[r2SCAN] Th2N2S (space group P-3m1): hole effective mass in the ab plane = 0.67 m_e, c-axis hole mass mh,c = 38 m_e
[r2SCAN] V2PaRbO8 (space group P-3m1, no. 164): hole effective mass in the ab plane = 2.3 m_e, c-axis hole mass mh,c = 3.7 m_e
[r²SCAN+rVV10] ZnBa2Si2S7 (space group C2/c, no. 15): effective mass of holes at 2° to the a-axis = 1.1 m_e, m* of holes at 2° from the normal to (001) = 1.1 m_e, m*h,b = 2.9 m_e
[r2SCAN] Bi4B4O14 (space group P-1, no. 2): hole mass mh at 12° off the b-axis = 0.89 m_e, m* of holes at 16° from the normal to (001) = 2.8 m_e, hole effective mass at 13° from the normal to the bc plane = 3.9 m_e
[r2SCAN] W4ZnCu3O16 (space group P1, no. 1): effective mass of holes at 8° to the a-axis = 2.4 m_e, effective hole mass 7° away from the [1−1−1] direction = 19 m_e
[r²SCAN+rVV10] SrNaRbBr4 (space group P2_1/m, no. 11): m*h,b = 0.69 m_e, effective mass of holes at 12° to the c-axis = 12 m_e, hole effective mass at 12° from the normal to the bc plane = 21 m_e
[r2SCAN] AlBeLa3S7 (space group P6_3, no. 173): hole effective mass in the ab plane = 1.8 m_e, c-axis hole mass mh,c = 0.68 m_e
[r²SCAN+rVV10] C13H4O2S5 (space group P-1, no. 2): effective mass of holes at 5° to the a-axis = 2.7 m_e, effective hole mass 10° away from the [011] direction = 20 m_e, hole effective mass mh* at 20° from the b* axis = 40 m_e
[r²SCAN+U] PuFeBaO6 (space group P-31c, no. 163): hole effective mass in the ab plane = 3.3 m_e, c-axis hole mass mh,c = 5.9 m_e
[r²SCAN+rVV10] Bi2PbPo4 (space group R-3m, no. 166): hole effective mass in the ab plane = 0.11 m_e, c-axis hole mass mh,c = 0.17 m_e
[r2SCAN] Zn4CsAs3 (space group P4/mmm, no. 123): hole effective mass in the ab plane = 0.33 m_e, c-axis hole mass mh,c = 3.4 m_e
[r²SCAN+U] SrFe2(PO4)2·2H2O (space group C2/m, no. 12): m*h,b = 22 m_e, effective mass of holes at 4° to the a-axis = 42 m_e
[r²SCAN+rVV10] LaPS4 (space group P21/c): m*h,b = 0.79 m_e, m* of holes at 9° from the normal to (001) = 1.8 m_e, effective mass of holes at 9° to the a-axis = 5.8 m_e
[r2SCAN] glaserite-type Ru2NaRb3O8: hole effective mass in the ab plane = 13 m_e, c-axis hole mass mh,c = 29 m_e
[r²SCAN+rVV10] Sn2CaN2 (space group R-3m, no. 166): hole effective mass in the ab plane = 2.4 m_e, c-axis hole mass mh,c = 0.23 m_e
[r²SCAN+rVV10] TiMn2S6 (space group C2/m, no. 12): effective hole mass 25° away from the [101] direction = 0.26 m_e, m*h,b = 0.44 m_e, effective hole mass 15° away from the [10−1] direction = 8.2 m_e